Computed values

MoOs2Al (No. 225); GGA-PBEsol; heat of formation: -0.10 eV atom⁻¹